DFT results

HSE06 run on MnInNO [Pmc21] (remark: not the ground state) finished: volume = 14.6 Å³/atom
PBEsol+D3(BJ) run on H3S2 [P1] finished: volume = 12.5 Å³/atom